Simulation summary

Calculations on SnNb2O6 (C2/c) (-3.6% uniaxial strain along [100]) with r2SCAN meta-GGA yield a softest optical mode frequency at q = 0 (negative if unstable) of 60.82 cm^-1, an orientationally averaged electronic relative permittivity εr,∞ of 6.270 and a direction-averaged n(0) of 2.504.
With DFT (PBEsol), we obtain for rosiaite-type CaSb2O6 (-1.5% biaxial strain in the (0001) plane) a softest optical mode frequency at q = 0 (negative if unstable) of 132.4 cm^-1, an average lattice thermal conductivity at 300 K of 10.75 W/(m K), a lattice thermal conductivity perpendicular to the c axis at 300 K of 13.38 W/(m K), a c-axis lattice thermal conductivity at 300 K of 5.511 W/(m K) and an orientation-averaged phonon thermal conductivity at 300 K for isotopically pure material of 10.86 W/(m K).
With DFT (PBEsol), we obtain for Nb4Rh (#166) a softest optical mode frequency at q = 0 (negative if unstable) of 146.2 cm^-1, a phonon-limited basal-plane resistivity at 300 K of 23.67 micro-ohm cm, a phonon resistivity ρph parallel to c at T = 300 K of 21.42 micro-ohm cm, a total EPC strength λ of 0.534 and an electron mean free path λ (300 K) of 4.526 nm.
With DFT (PBEsol), we obtain for Mo6CuAg (#200) a softest optical mode frequency at q = 0 (negative if unstable) of 118.6 cm^-1, a total EPC strength λ of 0.578 and an electron mean free path λ (300 K) of 3.361 nm.
With DFT (PBEsol), we obtain for ScGaCO (#166) a softest optical mode frequency at q = 0 (negative if unstable) of 101.0 cm^-1, an orientationally averaged electronic relative permittivity εr,∞ of 8.911 and a direction-averaged n(0) of 2.985.
Calculations on Ga3BP4 (#115) with PET-OMAD-S (machine-learned potential) yield a softest optical mode frequency at q = 0 (negative if unstable) of 87.67 cm^-1, an average lattice thermal conductivity at 300 K of 38.04 W/(m K), a lattice thermal conductivity perpendicular to the c axis at 300 K of 41.70 W/(m K), a c-axis lattice thermal conductivity at 300 K of 30.70 W/(m K) and an orientation-averaged phonon thermal conductivity at 300 K for isotopically pure material of 40.18 W/(m K).
With PET-OMat-S (machine-learned potential), we obtain for PbCdSn2Te4 (#10) (-0.8% uniaxial strain along [001]) a softest optical mode frequency at q = 0 (negative if unstable) of 12.93 cm^-1.
With DFT (PBEsol), we obtain for ZnY2GeO6 (#148) a softest optical mode frequency at q = 0 (negative if unstable) of 97.36 cm^-1.
With PET-OMat-S (machine-learned potential), we obtain for CaCuGeSi2 (#107) a softest optical mode frequency at q = 0 (negative if unstable) of 95.40 cm^-1.
Calculations on Be3MgS3Se (#156) with HSE06 hybrid DFT yield a softest optical mode frequency at q = 0 (negative if unstable) of 77.32 cm^-1.
With HSE06 hybrid DFT, we obtain for Cd4HgS4Te (#44) (-1% biaxial strain in the (001) plane) a softest optical mode frequency at q = 0 (negative if unstable) of 29.20 cm^-1.
With DFT (PBEsol), we obtain for YInV2O8 (#82) a softest optical mode frequency at q = 0 (negative if unstable) of 130.7 cm^-1, an orientationally averaged electronic relative permittivity εr,∞ of 5.523, a direction-averaged n(0) of 2.350 and a birefringence (ne − no) of -0.121.